First-principles data

r2SCAN+rVV10 run on hydroxyl-terminated β-Ga2O3(010), 5.8 terminal OH and 5.8 bridging OH per nm², reaction O-H* + Ti(OiPr)4 → O-Ti(OiPr)3* + iPrOH (first ligand exchange), lateral cell area of 1.37 nm² finished: Ti-O bond length of the newly formed bond in the product = 2.01 Å